| Compound | Space group | Method | Calculated band gap [eV] |
|---|---|---|---|
| Be2Co3Hf | P6/mmm | GGA-PBE | 0.00 |
| MoHg2Se2 | R3m | HSEsol | 0.39 |
| α-NaFeO2 | R-3m | r2SCANh | 2.23 |
| V2AgTlO6 | C2/c | r²SCAN | 2.38 |
| Ni4V5P4 | I4/m | GGA-PBE | 0.00 |
| SrLiF3 | Pnma | HSE | 10.08 |
| Th2Cr3O13 | R32 | r2SCAN+U | 2.55 |
| AlLiRb2F6 | P63mc | evGW0 | 12.73 |